* gas-phase dissociation SiCl3(OMe) → SiCl3 + OCH3: CCSD(T)//ωB97X-D3(BJ) (remark: not checked against measurements) 0 K bond dissociation energy 5.13 eV
* monoclinic indium gallium zinc oxide (P2/m), Ga on the In site (Ga_{In}), ordered cations, ground-state configuration in each charge state: r²SCAN (remark: not checked against measurements) algebraically smallest eigenvalue of P_ij, the elastic dipole tensor, in the 0 charge state (positive if the crystal expands) -11.2 eV, intermediate eigenvalue of the elastic dipole tensor in charge state 0 (positive for lattice expansion) -10.6 eV, P_1 in the 0 charge state (elastic dipole principal values ordered P_1 ≥ P_2 ≥ P_3, positive for dilatation of the crystal) -4.5 eV
* Ge–Si bond cleavage in GeH2(SiH3)-SiH3 (a cluster model of SiGe) by HF in aqueous solution, explicit solvation by 3 extra waters, 1 molar etchant, direct channel, not via an adduct: ωB97M-V/SMD//B3LYP-D4 (remark: this method missed its lab check; ωB97M-V's barriers for Ge and SiGe are far above those from measured etch rates) gas-phase electronic contribution to the activation free energy at 25 °C 195.5 kJ/mol, continuum solvation term of the activation Gibbs energy ΔG‡ at 25 °C -52.6 kJ/mol, ZPE correction to the activation free energy at 25 °C -10.3 kJ/mol, thermal correction to ΔH‡ at 25 °C (ZPE not included) 5.6 kJ/mol, contribution of the entropy of activation to ΔG‡ at 25 °C (−TΔS‡) 35.6 kJ/mol
* gaseous GaMe(OEt)⁻, singlet, anion of: ethoxo(methyl)gallium: ωB97X-D3(BJ) Ga partial atomic charge (Hirshfeld) -0.12 e, methyl ligand charge (Hirshfeld) -0.38 e, sum of Hirshfeld atomic charges over the ethoxo ligand -0.50 e
* gaseous SeO2Br, name: bromodioxoselenium: binary-encounter-Bethe (BEB) theory on Hartree-Fock orbitals with an ωB97M-V threshold (remark: not checked against measurements; its ionization threshold is unsure) k_ion (Maxwellian electrons, k_BT = 2 eV) 1.1e-16 m³/s, k_ion (Maxwellian electrons, k_BT = 3 eV) 1.2e-15 m³/s, k_ion (Maxwellian electrons, k_BT = 5 eV) 9.2e-15 m³/s, k_ion (Maxwellian electrons, k_BT = 10 eV) 5.4e-14 m³/s
* Cu adsorbed on free-standing single-layer 2H-MoTe2: r²SCAN+rVV10 (remark: the same atoms are lower as another defect; not checked against measurements) binding energy of the free neutral atom to the sheet (positive if bound) 1.77 eV
* cubic carbon (Fd-3m), substitutional H dopant (H_{C}): r²SCAN with HSE06 band edges (remark: the host's gap may be too narrow; this method missed its lab check) (+1/0) CTL above the VBM 0.69 eV, (+1/0) CTL below the CBM 4.61 eV, (0/−1) CTL above the VBM 2.52 eV, (0/−1) CTL below the CBM 2.77 eV
* gaseous TaMeCl2⁺, doublet, cation of: dichloro(methyl)tantalum: ωB97X-D3(BJ) Ta partial atomic charge (Hirshfeld) 0.86 e, methyl ligand charge (Hirshfeld) 0.07 e, partial charge per Cl atom (Hirshfeld) 0.03 e, spin population (Hirshfeld) of the tantalum atom 0.96, CH3 spin population (Hirshfeld) 0.02, spin population (Hirshfeld) of each chlorine atom 0.01
* amorphous indium zinc oxide (In:Zn = 1:2 in atomic ratio) with interstitial oxygen, charge 0, as a peroxide ion, with O bonded to Zn at 2.04 Å, Zn at 2.05 Å, Zn at 2.11 Å, and O bonded to Zn at 2.01 Å, Zn at 2.02 Å: r²SCAN (remark: a learned potential made the glass) interatomic distance in the O–O bond 1.494 Å, harmonic frequency of the defect's highest localized mode with the host clamped 858 cm⁻¹, Bader charge averaged over those O atoms -0.70 e
* zinc(II) oxide, Na dopant on a Zn site (Na_{Zn}), charge -1, atom: O with 3 Zn at 1.91 to 1.92 Å and 1 Na at 2.18 Å, 2.2 Å from the defect: r²SCAN QTAIM atomic charge of O in the ground state -1.29 e, shift in the QTAIM atomic charge of O from its value in the defect-free crystal -0.02 e
* gas-phase reaction RuCp2 + SiF(OSiH3)3 → RuCpF + Si(OSiH3)3(cyclo[CHCHCHCHCH]), second reactant: a molecular model of a fluoride; surface modeled: silica: PBE0-D3(BJ)//ωB97X-D3(BJ) (remark: not checked against measurements) ΔH_r(T = 298 K) 369.4 kJ/mol
* dissociation of gaseous CHF=CH into C2HF and H, parent molecule: 2-fluorovinyl radical: PBE0-D3(BJ)//ωB97X-D3(BJ) (remark: not checked against measurements) 0 K bond dissociation energy 2.17 eV